{"formula": "Al₂Cu₃Pt₂", "sg": "R3m, #160", "xc": "PET-OMAD-S (machine-learned potential)", "single-crystal elastic constant C44 [GPa]": 53.51, "Poisson's ratio (Voigt–Reuss–Hill average)": 0.328, "longitudinal wave velocity of the polycrystalline aggregate [km/s]": 4.669, "polycrystalline transverse sound velocity [km/s]": 2.365, "elastic-constant Debye temperature TD [K]": 331.4}
{"formula": "CrMgRbF₆", "sg": "P312, #149", "xc": "PBEsol", "single-crystal elastic constant C44 [GPa]": 14.14, "largest atomic spin magnetic moment [μ_B]": 2.507, "Poisson's ratio (Voigt–Reuss–Hill average)": 0.306, "longitudinal wave velocity of the polycrystalline aggregate [km/s]": 4.352, "polycrystalline transverse sound velocity [km/s]": 2.303, "elastic-constant Debye temperature TD [K]": 304.3}
{"formula": "PtY₂As₂", "sg": "P6₃mc, #186", "xc": "PET-OMAD-S (machine-learned potential)", "single-crystal elastic constant C44 [GPa]": 51.62, "Poisson's ratio (Voigt–Reuss–Hill average)": 0.295, "longitudinal wave velocity of the polycrystalline aggregate [km/s]": 4.366, "polycrystalline transverse sound velocity [km/s]": 2.355, "elastic-constant Debye temperature TD [K]": 281.5}
{"formula": "AgCoRu₂", "sg": "P3m1, #156", "xc": "MACE-MPA-0 (machine-learned potential)", "single-crystal elastic constant C44 [GPa]": 56.66, "Poisson's ratio (Voigt–Reuss–Hill average)": 0.296, "longitudinal wave velocity of the polycrystalline aggregate [km/s]": 5.307, "polycrystalline transverse sound velocity [km/s]": 2.856, "elastic-constant Debye temperature TD [K]": 392.6}
{"formula": "Au2PdSn", "sg": "I-4m2", "xc": "MACE-MPA-0 (machine-learned potential)", "single-crystal elastic constant C44 [GPa]": 18.23, "Poisson's ratio (Voigt–Reuss–Hill average)": 0.438, "longitudinal wave velocity of the polycrystalline aggregate [km/s]": 3.032, "polycrystalline transverse sound velocity [km/s]": 1.007, "elastic-constant Debye temperature TD [K]": 129.1}
{"formula": "GaCu₂Zr", "sg": "Fm3̄m, #225", "xc": "PBEsol", "single-crystal elastic constant C44 [GPa]": 58.00, "Poisson's ratio (Voigt–Reuss–Hill average)": 0.370, "longitudinal wave velocity of the polycrystalline aggregate [km/s]": 4.915, "polycrystalline transverse sound velocity [km/s]": 2.234, "elastic-constant Debye temperature TD [K]": 307.4}
{"formula": "PdNbHf", "sg": "P4/nmm, #129", "xc": "MACE-MPA-0 (machine-learned potential)", "single-crystal elastic constant C44 [GPa]": 56.22, "Poisson's ratio (Voigt–Reuss–Hill average)": 0.320, "longitudinal wave velocity of the polycrystalline aggregate [km/s]": 4.268, "polycrystalline transverse sound velocity [km/s]": 2.194, "elastic-constant Debye temperature TD [K]": 277.7}
{"formula": "AlCuCo", "sg": "P3m1, #156", "xc": "PET-OMat-S (machine-learned potential)", "single-crystal elastic constant C44 [GPa]": 54.45, "Poisson's ratio (Voigt–Reuss–Hill average)": 0.324}
{"formula": "AuCuCs₂Cl₆", "sg": "I4/mmm, #139", "xc": "MACE-MPA-0 (machine-learned potential)", "single-crystal elastic constant C44 [GPa]": 3.98, "Poisson's ratio (Voigt–Reuss–Hill average)": 0.290, "longitudinal wave velocity of the polycrystalline aggregate [km/s]": 2.360, "polycrystalline transverse sound velocity [km/s]": 1.283, "elastic-constant Debye temperature TD [K]": 136.4}
{"formula": "In₃Ir₂Ti₃", "sg": "P6̄2m, #189", "xc": "PET-MAD-S 1.6 (machine-learned potential)", "single-crystal elastic constant C44 [GPa]": 69.25, "Poisson's ratio (Voigt–Reuss–Hill average)": 0.302, "longitudinal wave velocity of the polycrystalline aggregate [km/s]": 4.675, "polycrystalline transverse sound velocity [km/s]": 2.491, "elastic-constant Debye temperature TD [K]": 317.9}
{"formula": "RhScAs", "sg": "P6̄2m, #189", "xc": "MACE-MPA-0 (machine-learned potential)", "single-crystal elastic constant C44 [GPa]": 69.62, "Poisson's ratio (Voigt–Reuss–Hill average)": 0.320, "longitudinal wave velocity of the polycrystalline aggregate [km/s]": 5.595, "polycrystalline transverse sound velocity [km/s]": 2.882, "elastic-constant Debye temperature TD [K]": 376.4}
{"formula": "Cu₄As", "sg": "I4/m, #87", "xc": "PET-MAD-S 1.6 (machine-learned potential)", "single-crystal elastic constant C44 [GPa]": 35.72, "Poisson's ratio (Voigt–Reuss–Hill average)": 0.379, "longitudinal wave velocity of the polycrystalline aggregate [km/s]": 4.270, "polycrystalline transverse sound velocity [km/s]": 1.888, "elastic-constant Debye temperature TD [K]": 273.6}
{"formula": "AlCoTi", "sg": "P6₃/mmc, #194", "xc": "SevenNet-l3i5 (machine-learned potential)", "single-crystal elastic constant C44 [GPa]": 29.48, "Poisson's ratio (Voigt–Reuss–Hill average)": 0.385, "longitudinal wave velocity of the polycrystalline aggregate [km/s]": 6.388, "polycrystalline transverse sound velocity [km/s]": 2.758, "elastic-constant Debye temperature TD [K]": 390.8}
{"formula": "PdTaTiHf", "sg": "P4mm, #99", "xc": "MACE-MPA-0 (machine-learned potential)", "single-crystal elastic constant C44 [GPa]": 56.31, "Poisson's ratio (Voigt–Reuss–Hill average)": 0.361}
{"formula": "AlAgSiTe₄", "sg": "I4̄, #82", "xc": "HSE06", "single-crystal elastic constant C44 [GPa]": 25.37, "Poisson's ratio (Voigt–Reuss–Hill average)": 0.236, "longitudinal wave velocity of the polycrystalline aggregate [km/s]": 3.183, "polycrystalline transverse sound velocity [km/s]": 1.872, "elastic-constant Debye temperature TD [K]": 196.7}
{"formula": "CaMgAgAu4", "sg": "I-4m2", "xc": "PET-OMAD-S (machine-learned potential)", "single-crystal elastic constant C44 [GPa]": 19.79, "largest normal-mode wavenumber at the simulation cell's Brillouin-zone center [cm-1]": 294.4, "E_mix (ref. CaMgAg₅ and CaMgAu₅, both I4̄m2) [meV/atom]": -34.26, "Poisson's ratio (Voigt–Reuss–Hill average)": 0.361, "longitudinal wave velocity of the polycrystalline aggregate [km/s]": 3.331, "polycrystalline transverse sound velocity [km/s]": 1.552}
{"formula": "AlNi₃Ta₂", "sg": "P6₃/mmc, #194", "xc": "MACE-MPA-0 (machine-learned potential)", "single-crystal elastic constant C44 [GPa]": 72.27, "Poisson's ratio (Voigt–Reuss–Hill average)": 0.290, "longitudinal wave velocity of the polycrystalline aggregate [km/s]": 5.153, "polycrystalline transverse sound velocity [km/s]": 2.800, "elastic-constant Debye temperature TD [K]": 390.9}
{"formula": "WLi₃O₃F₃", "sg": "R3, #146", "xc": "PBEsol", "single-crystal elastic constant C44 [GPa]": 28.22, "largest normal-mode wavenumber at the simulation cell's Brillouin-zone center [cm-1]": 932.3, "Poisson's ratio (Voigt–Reuss–Hill average)": 0.270, "longitudinal wave velocity of the polycrystalline aggregate [km/s]": 4.727, "polycrystalline transverse sound velocity [km/s]": 2.654, "elastic-constant Debye temperature TD [K]": 404.3}
{"formula": "Al₅NiRu₄", "sg": "P4/mmm, #123", "xc": "MACE-MPA-0 (machine-learned potential)", "single-crystal elastic constant C44 [GPa]": 109.4, "Poisson's ratio (Voigt–Reuss–Hill average)": 0.245, "longitudinal wave velocity of the polycrystalline aggregate [km/s]": 6.704, "polycrystalline transverse sound velocity [km/s]": 3.894, "elastic-constant Debye temperature TD [K]": 542.6}
{"formula": "chalcopyrite SnMgSb₂", "xc": "MACE-MPA-0 (machine-learned potential)", "single-crystal elastic constant C44 [GPa]": 15.25, "Poisson's ratio (Voigt–Reuss–Hill average)": 0.383, "longitudinal wave velocity of the polycrystalline aggregate [km/s]": 3.576, "polycrystalline transverse sound velocity [km/s]": 1.555, "elastic-constant Debye temperature TD [K]": 159.6}
{"formula": "CoRuCaSi₂", "sg": "I4̄m2, #119", "xc": "PET-OMat-S (machine-learned potential)", "single-crystal elastic constant C44 [GPa]": 69.99, "Poisson's ratio (Voigt–Reuss–Hill average)": 0.240, "longitudinal wave velocity of the polycrystalline aggregate [km/s]": 6.280, "polycrystalline transverse sound velocity [km/s]": 3.672, "elastic-constant Debye temperature TD [K]": 479.6}
{"formula": "VCrTlI₆", "sg": "P312, #149", "xc": "PBEsol", "single-crystal elastic constant C44 [GPa]": 9.33, "largest atomic spin magnetic moment [μ_B]": 3.239, "Poisson's ratio (Voigt–Reuss–Hill average)": 0.294, "longitudinal wave velocity of the polycrystalline aggregate [km/s]": 2.353, "polycrystalline transverse sound velocity [km/s]": 1.270, "elastic-constant Debye temperature TD [K]": 127.5}
{"formula": "La2Sc3", "sg": "R-3m", "xc": "PET-OMat-S (machine-learned potential)", "single-crystal elastic constant C44 [GPa]": 24.73, "Poisson's ratio (Voigt–Reuss–Hill average)": 0.235, "longitudinal wave velocity of the polycrystalline aggregate [km/s]": 3.732, "polycrystalline transverse sound velocity [km/s]": 2.197, "elastic-constant Debye temperature TD [K]": 236.1}
{"formula": "chalcopyrite ZnSiSb₂", "xc": "PET-OMAD-S (machine-learned potential)", "single-crystal elastic constant C44 [GPa]": 40.07, "Poisson's ratio (Voigt–Reuss–Hill average)": 0.254, "longitudinal wave velocity of the polycrystalline aggregate [km/s]": 4.228, "polycrystalline transverse sound velocity [km/s]": 2.428, "elastic-constant Debye temperature TD [K]": 267.4}
{"formula": "Nb6C5N", "sg": "P-31m", "xc": "PET-OMat-S (machine-learned potential)", "single-crystal elastic constant C44 [GPa]": 97.44, "Poisson's ratio (Voigt–Reuss–Hill average)": 0.295, "longitudinal wave velocity of the polycrystalline aggregate [km/s]": 7.749, "polycrystalline transverse sound velocity [km/s]": 4.178, "elastic-constant Debye temperature TD [K]": 618.7}
{"formula": "GaMo₂C", "sg": "R3m, #160", "xc": "SevenNet-l3i5 (machine-learned potential)", "single-crystal elastic constant C44 [GPa]": 54.61, "Poisson's ratio (Voigt–Reuss–Hill average)": 0.366, "longitudinal wave velocity of the polycrystalline aggregate [km/s]": 5.308, "polycrystalline transverse sound velocity [km/s]": 2.440, "elastic-constant Debye temperature TD [K]": 343.8}
{"formula": "Au₃NiAs₈", "sg": "R3̄, #148", "xc": "MACE-MPA-0 (machine-learned potential)", "single-crystal elastic constant C44 [GPa]": 38.90, "Poisson's ratio (Voigt–Reuss–Hill average)": 0.325}
{"formula": "Ni6TiSiGe3", "sg": "P-6m2", "xc": "MACE-MPA-0 (machine-learned potential)", "single-crystal elastic constant C44 [GPa]": 75.98, "largest normal-mode wavenumber at the simulation cell's Brillouin-zone center [cm-1]": 394.4, "E_mix (ref. Ni₆TiGe₄ and Ni₆TiSi₄, both P6̄m2) [meV/atom]": -24.17, "Poisson's ratio (Voigt–Reuss–Hill average)": 0.336, "longitudinal wave velocity of the polycrystalline aggregate [km/s]": 5.633, "polycrystalline transverse sound velocity [km/s]": 2.803}
{"formula": "Hg2ZnSTe2", "sg": "I-4m2", "xc": "PBEsol", "single-crystal elastic constant C44 [GPa]": 22.40, "Poisson's ratio (Voigt–Reuss–Hill average)": 0.348, "longitudinal wave velocity of the polycrystalline aggregate [km/s]": 3.169, "polycrystalline transverse sound velocity [km/s]": 1.529, "elastic-constant Debye temperature TD [K]": 166.4}
{"formula": "Mo₄Ta₅", "sg": "I4/mmm, #139", "xc": "EAM (force field)", "single-crystal elastic constant C44 [GPa]": 98.75, "Poisson's ratio (Voigt–Reuss–Hill average)": 0.327, "longitudinal wave velocity of the polycrystalline aggregate [km/s]": 4.856, "polycrystalline transverse sound velocity [km/s]": 2.460, "elastic-constant Debye temperature TD [K]": 320.4}
{"formula": "AuRbS₂", "sg": "P4/mbm, #127", "xc": "PET-MAD-S 1.6 (machine-learned potential)", "single-crystal elastic constant C44 [GPa]": 11.35, "Poisson's ratio (Voigt–Reuss–Hill average)": 0.277, "longitudinal wave velocity of the polycrystalline aggregate [km/s]": 3.038, "polycrystalline transverse sound velocity [km/s]": 1.688, "elastic-constant Debye temperature TD [K]": 187.0}
{"formula": "YFrO₂", "sg": "P6₃/mmc, #194", "xc": "PET-MAD-S 1.6 (machine-learned potential)", "single-crystal elastic constant C44 [GPa]": 10.16, "Poisson's ratio (Voigt–Reuss–Hill average)": 0.344, "longitudinal wave velocity of the polycrystalline aggregate [km/s]": 4.303, "polycrystalline transverse sound velocity [km/s]": 2.096, "elastic-constant Debye temperature TD [K]": 259.9}